| Formula | System | Method | Remark | Result |
|---|---|---|---|---|
| SiO2-covered Si(001) | O atom (bonded to 2 Si at 1.63 to 1.67 Å with an angle of 135°; 2.4 Å from the defect's centre; 0.4 Å into the Si from the interface) at an O vacancy (charge 0; 1.4 Å into the amorphous SiO2 from the interface) in a stack | r²SCAN ΔSCF on HSE06 geometries | atoms' shifts narrowly missed their lab check; one small model of the interface | core-level O 1s binding-energy shift (relative to the same atom without the defect) 0.08 eV |
| initially bare diamond(100), with symmetric dimers (2×1), after adsorbing 15.8 H per nm² | reaction 1/2 H2(g) → H(surface), 1.01 nm² cell | RPBE//r²SCAN+rVV10 | r2SCAN+rVV10 missed its lab check on metals; r2SCAN+rVV10's magnetism here may be an artefact | mean reaction energy (from zero up to this coverage) -1.79 eV; mean reaction energy (from 11.9 per nm² up to this coverage) -1.71 eV |
| gas-phase dissociative ionization e⁻ + BH2(OtBu) → BH(OtBu)⁺ + H + 2 e⁻ | - | B2GP-PLYP-D3(BJ)//ωB97X-D3(BJ) | not checked against measurements | thermochemical threshold energy at 0 K 9.99 eV |
| amorphous In-Zn oxide (In:Zn = 1:1) | O atom (bonded to 1 In and 3 Zn; 2.85 Å from the defect) at interstitial H (charge -1; as H on metal; nearest metals Zn at 1.6 Å, In at 1.9 Å, Zn at 2.4 Å, Zn at 2.7 Å and In at 2.8 Å) | r2SCAN meta-GGA | not checked against measurements; a learned potential made the glass; usually not the lowest form at this charge; without the cell's charged background, about 0.2 eV higher per unit of positive charge; with the core hole its sign may differ | initial-state O 1s binding-energy shift (relative to its element's mean in the defect-free film) 0.28 eV; initial-state O 1s binding-energy shift (relative to the same atom without the defect) 0.06 eV |
| isolated system of one neutral cesium atom and one neutral lutetium atom | zero of energy at infinitely separated atoms, lowest electronic state obtained | scalar-relativistic LDA | not checked against measurements | interaction energy (0.9 Å apart) 461.0 eV; interaction energy (1 Å apart) 296.9 eV; interaction energy (1.1 Å apart) 195.4 eV; interaction energy (1.2 Å apart) 131.2 eV; interaction energy (1.3 Å apart) 90.15 eV; interaction energy (1.4 Å apart) 61.88 eV |
| the aqueous equilibrium [Hf(C6H4O2)(OH)2(H2O)2] ⇌ [Hf(C6H4O2)(OH)3(H2O)]⁻ + H⁺ | ligand, in any protonation state: catecholate | PBE0-D3(BJ)/SMD//B3LYP-D4 with 12 explicit outer waters | the same calculation in ωB97M-V/SMD missed its lab check; the method's mean absolute error on like measurements is 2.2 log units | pKa at 25 °C 5.3 |
| Br adatom layer on Al3Sc(111) terminated by both Al and Sc atoms | simulation cell of 1.16 nm² in the surface plane | optB88-vdW//rev-vdW-DF2 | not checked against measurements | mean formation energy per adsorbate (6.9 per nm², against Br2(g)) -2.17 eV; mean formation energy per adsorbate (7.7 per nm², against Br2(g)) -2.10 eV; mean formation energy per adsorbate (10.3 per nm², against Br2(g)) -1.82 eV |
| gas-phase protolysis InCp + HCOOH → In(HCOO) + CpH | - | transition-state theory with Eckart tunneling on ωB97M-V//ωB97X-D3(BJ) | this method missed its lab check on rates | log10 of the rate constant in cm³ molecule⁻¹ s⁻¹ (100 °C, high-pressure limit) -20.7; log10 of the rate constant in cm³ molecule⁻¹ s⁻¹ (200 °C, high-pressure limit) -19.4; log10 of the rate constant in cm³ molecule⁻¹ s⁻¹ (300 °C, high-pressure limit) -18.4; log10 of the rate constant in cm³ molecule⁻¹ s⁻¹ (400 °C, high-pressure limit) -17.7 |
| zinc-blende GaAs | P-on-Ga substitution (P_Ga) | r²SCAN with HSE06 band edges | - | highest stable charge 2 e; lowest stable charge 0.00 e |
| M-phase (P21/c) HfO2 (-111) film with 6 layers of metal ions and vacuum on both sides | La-doped in the first subsurface cation layer, 2 La on Hf sites and 1 oxygen vacancy per 44 Å², unpassivated | r²SCAN on r²SCAN+rVV10 geometries | not checked against measurements | solution energy (taking up hexagonal La2O3 and giving off monoclinic HfO2) 0.877 eV per La; change on doping in the vacuum-level step (face near the dopants minus far face) -0.84 eV |
| amorphous Si3N4 with 4.3 NH2 and 4.3 NH per 100 Å² of surface | reaction N-H* + APTES → N-Si(OEt)2(C3H8N)* + EtOH (APTES = (3-aminopropyl)triethoxysilane), lateral cell area: 1.16 nm² | rev-vdW-DF2//r²SCAN+rVV10 | r2SCAN+rVV10 missed its lab check on barriers; a higher saddle may lie on the way; its edge-sharing tetrahedra may be unusually reactive; one patch of a glass that a learned potential made; the slab has a lower form | transition-state energy (relative to the separated reactants) 0.20 eV |
| O on Bi's site in free-standing monolayer BiOCl | - | HSE06 hybrid DFT | such sites, shapes and spins missed their lab check | net spin moment (charge +2) 1 μB; net spin moment (charge +1) 0.0 μB; net spin moment (charge 0) 1 μB; net spin moment (charge -1) 2 μB; net spin moment (charge -2) 1 μB |